Computed values

monoclinic ScPt₂Si₃ [C2/m]
functional: r2SCAN meta-GGA
mean atoms-in-molecules (AIM) basin volume for Sc: 11.3 Å3
mean atoms-in-molecules (AIM) basin volume for Pt: 23.8 Å3
mean atoms-in-molecules (AIM) basin volume for Si: 13.1 Å3

rhombohedral Ti₂AuAl₃ [R-3m]
functional: r2SCAN meta-GGA
mean atoms-in-molecules (AIM) basin volume for Ti: 13.0 Å3
mean atoms-in-molecules (AIM) basin volume for Au: 31.4 Å3
mean atoms-in-molecules (AIM) basin volume for Al: 13.1 Å3

AuTe2Br [Cm]
functional: r2SCAN+rVV10
mean atoms-in-molecules (AIM) basin volume for Au: 24.5 Å3
mean atoms-in-molecules (AIM) basin volume for Te: 30.4 Å3
mean atoms-in-molecules (AIM) basin volume for Br: 33.9 Å3

tetragonal BaCdPF [P4/nmm]
functional: r2SCAN meta-GGA
mean atoms-in-molecules (AIM) basin volume for Ba: 25.2 Å3
mean atoms-in-molecules (AIM) basin volume for Cd: 19.5 Å3
mean atoms-in-molecules (AIM) basin volume for P: 30.2 Å3
mean atoms-in-molecules (AIM) basin volume for F: 15.1 Å3

monoclinic Mg₂Pd₄Pt₃ [C2/m]
functional: r2SCAN meta-GGA
mean atoms-in-molecules (AIM) basin volume for Mg: 5.2 Å3
mean atoms-in-molecules (AIM) basin volume for Pd: 17.1 Å3
mean atoms-in-molecules (AIM) basin volume for Pt: 19.5 Å3

rhombohedral SrNpAs₂ [R-3m]
functional: r2SCAN+rVV10
mean atoms-in-molecules (AIM) basin volume for Sr: 19.7 Å3
mean atoms-in-molecules (AIM) basin volume for Np: 21.8 Å3
mean atoms-in-molecules (AIM) basin volume for As: 34.8 Å3

monoclinic Sr₂HoRuO₆ [P2₁/c]
functional: r2SCAN meta-GGA
mean atoms-in-molecules (AIM) basin volume for Sr: 16.4 Å3
mean atoms-in-molecules (AIM) basin volume for Ho: 12.4 Å3
mean atoms-in-molecules (AIM) basin volume for Ru: 9.7 Å3
mean atoms-in-molecules (AIM) basin volume for O: 13.5 Å3

orthorhombic Zr₃Ni₂Ga₆ [Pmmn]
functional: r2SCAN meta-GGA
mean atoms-in-molecules (AIM) basin volume for Zr: 15.0 Å3
mean atoms-in-molecules (AIM) basin volume for Ni: 14.2 Å3
mean atoms-in-molecules (AIM) basin volume for Ga: 17.2 Å3

cubic TiCoIrSn [F-43m]
functional: r2SCAN meta-GGA
mean atoms-in-molecules (AIM) basin volume for Ti: 9.6 Å3
mean atoms-in-molecules (AIM) basin volume for Co: 13.1 Å3
mean atoms-in-molecules (AIM) basin volume for Ir: 22.1 Å3
mean atoms-in-molecules (AIM) basin volume for Sn: 16.1 Å3

orthorhombic La₄Co₃Ni [Pmm2]
functional: r2SCAN meta-GGA
mean atoms-in-molecules (AIM) basin volume for La: 26.9 Å3
mean atoms-in-molecules (AIM) basin volume for Co: 22.0 Å3
mean atoms-in-molecules (AIM) basin volume for Ni: 22.2 Å3

orthorhombic La₂SnSi [Amm2]
functional: r2SCAN meta-GGA
mean atoms-in-molecules (AIM) basin volume for La: 26.1 Å3
mean atoms-in-molecules (AIM) basin volume for Sn: 34.6 Å3
mean atoms-in-molecules (AIM) basin volume for Si: 29.4 Å3

tetragonal Mg₄HfPd₁₅ [P4/mmm]
functional: r2SCAN meta-GGA
mean atoms-in-molecules (AIM) basin volume for Mg: 5.4 Å3
mean atoms-in-molecules (AIM) basin volume for Hf: 12.2 Å3
mean atoms-in-molecules (AIM) basin volume for Pd: 18.2 Å3

NiMnP2O7 [C2]
functional: r2SCAN+U
mean atoms-in-molecules (AIM) basin volume for Ni: 9.2 Å3
mean atoms-in-molecules (AIM) basin volume for Mn: 10.6 Å3
mean atoms-in-molecules (AIM) basin volume for P: 2.7 Å3
mean atoms-in-molecules (AIM) basin volume for O: 13.6 Å3

monoclinic Sc₈CuSe₃ [Pm]
functional: r2SCAN meta-GGA
mean atoms-in-molecules (AIM) basin volume for Sc: 16.0 Å3
mean atoms-in-molecules (AIM) basin volume for Cu: 30.9 Å3
mean atoms-in-molecules (AIM) basin volume for Se: 28.9 Å3

trigonal SrAgIrF₆ [P-31c]
functional: r2SCAN meta-GGA
mean atoms-in-molecules (AIM) basin volume for Ag: 19.7 Å3
mean atoms-in-molecules (AIM) basin volume for Sr: 17.2 Å3
mean atoms-in-molecules (AIM) basin volume for Ir: 14.4 Å3
mean atoms-in-molecules (AIM) basin volume for F: 12.6 Å3

tetragonal Fr₂TaOCl₅ [I4mm]
functional: r2SCAN+rVV10
mean atoms-in-molecules (AIM) basin volume for Fr: 40.5 Å3
mean atoms-in-molecules (AIM) basin volume for Ta: 10.8 Å3
mean atoms-in-molecules (AIM) basin volume for O: 20.3 Å3
mean atoms-in-molecules (AIM) basin volume for Cl: 30.9 Å3

rhombohedral SrBiO₃ [R3]
functional: r2SCAN meta-GGA
mean atoms-in-molecules (AIM) basin volume for Sr: 17.5 Å3
mean atoms-in-molecules (AIM) basin volume for Bi: 16.4 Å3
mean atoms-in-molecules (AIM) basin volume for O: 16.1 Å3

triclinic CaV₂O₄ [P1]
functional: r2SCAN+U
mean atoms-in-molecules (AIM) basin volume for Ca: 12.6 Å3
mean atoms-in-molecules (AIM) basin volume for V: 8.5 Å3
mean atoms-in-molecules (AIM) basin volume for O: 13.8 Å3

tetragonal Fr₂CaCl₄ [I4/mmm]
functional: r2SCAN+rVV10
mean atoms-in-molecules (AIM) basin volume for Fr: 43.8 Å3
mean atoms-in-molecules (AIM) basin volume for Ca: 12.6 Å3
mean atoms-in-molecules (AIM) basin volume for Cl: 35.1 Å3

Ba6PSe2I3 [C2/m]
functional: r2SCAN+rVV10
mean atoms-in-molecules (AIM) basin volume for Ba: 30.1 Å3
mean atoms-in-molecules (AIM) basin volume for P: 43.5 Å3
mean atoms-in-molecules (AIM) basin volume for Se: 42.9 Å3
mean atoms-in-molecules (AIM) basin volume for I: 52.0 Å3

orthorhombic MgZnAl₁₄ [Amm2]
functional: r2SCAN meta-GGA
mean atoms-in-molecules (AIM) basin volume for Mg: 5.7 Å3
mean atoms-in-molecules (AIM) basin volume for Zn: 19.0 Å3
mean atoms-in-molecules (AIM) basin volume for Al: 16.8 Å3

Ca4Pt [I41/amd]
functional: r2SCAN meta-GGA
mean atoms-in-molecules (AIM) basin volume for Ca: 24.6 Å3
mean atoms-in-molecules (AIM) basin volume for Pt: 62.5 Å3

Sr3RhC4 [C2/m]
functional: r2SCAN meta-GGA
mean atoms-in-molecules (AIM) basin volume for Sr: 18.9 Å3
mean atoms-in-molecules (AIM) basin volume for Rh: 25.1 Å3
mean atoms-in-molecules (AIM) basin volume for C: 17.0 Å3

TaSiAs [P4/nmm]
functional: r2SCAN meta-GGA
mean atoms-in-molecules (AIM) basin volume for Ta: 13.7 Å3
mean atoms-in-molecules (AIM) basin volume for Si: 15.1 Å3
mean atoms-in-molecules (AIM) basin volume for As: 19.4 Å3

tetragonal Mg₅RhAu₄ [P4/mmm]
functional: r2SCAN meta-GGA
mean atoms-in-molecules (AIM) basin volume for Mg: 5.5 Å3
mean atoms-in-molecules (AIM) basin volume for Rh: 26.1 Å3
mean atoms-in-molecules (AIM) basin volume for Au: 28.7 Å3

Y3Rh7Cu2 [R-3m]
functional: r2SCAN meta-GGA
mean atoms-in-molecules (AIM) basin volume for Y: 14.7 Å3
mean atoms-in-molecules (AIM) basin volume for Rh: 18.6 Å3
mean atoms-in-molecules (AIM) basin volume for Cu: 13.1 Å3

MnPS3 [P-31m]
functional: r2SCAN+rVV10
mean atoms-in-molecules (AIM) basin volume for Mn: 11.6 Å3
mean atoms-in-molecules (AIM) basin volume for P: 10.8 Å3
mean atoms-in-molecules (AIM) basin volume for S: 26.6 Å3

monoclinic C₆H₁₅ClN₂O [P2₁]
functional: r2SCAN+rVV10
mean atoms-in-molecules (AIM) basin volume for C: 7.8 Å3
mean atoms-in-molecules (AIM) basin volume for H: 5.6 Å3
mean atoms-in-molecules (AIM) basin volume for O: 16.5 Å3
mean atoms-in-molecules (AIM) basin volume for N: 14.4 Å3
mean atoms-in-molecules (AIM) basin volume for Cl: 32.6 Å3

monoclinic MgCoCm₂O₆ [P2₁/c]
functional: r2SCAN+U
mean atoms-in-molecules (AIM) basin volume for Mg: 4.3 Å3
mean atoms-in-molecules (AIM) basin volume for Co: 6.5 Å3
Bader basin volume averaged over Cm sites: 16.0 Å3
mean atoms-in-molecules (AIM) basin volume for O: 11.5 Å3

orthorhombic Y₃SnTe₂ [Immm]
functional: r2SCAN+rVV10
mean atoms-in-molecules (AIM) basin volume for Y: 17.2 Å3
mean atoms-in-molecules (AIM) basin volume for Sn: 42.6 Å3
mean atoms-in-molecules (AIM) basin volume for Te: 41.2 Å3

Zr8Si [I4/mmm]
functional: r2SCAN meta-GGA
mean atoms-in-molecules (AIM) basin volume for Zr: 21.2 Å3
mean atoms-in-molecules (AIM) basin volume for Si: 25.8 Å3

tetragonal Cu₂Au₂Sn [P4/mbm]
functional: r2SCAN meta-GGA
mean atoms-in-molecules (AIM) basin volume for Cu: 12.0 Å3
mean atoms-in-molecules (AIM) basin volume for Au: 19.8 Å3
mean atoms-in-molecules (AIM) basin volume for Sn: 20.1 Å3